| Compound | Case | Functional | Remark | Bond length O-H [Å] | Bond length O-Si [Å] | Bond length O-Al (to the adsorbate) [Å] |
|---|---|---|---|---|---|---|
| α-cristobalite SiO2(101) with 4.9 single silanols per nm² | surface O atom (bonded to H and Si, and to Al of the adsorbate; 0.1 Å above the adsorbate-free surface's top heavy atom) beside intact adsorbed AlCl, coverage 0.61 per nm² | r2SCAN+rVV10 | at best metastable, as a reacted form is lower | 0.97 | 1.67 | 2.09 |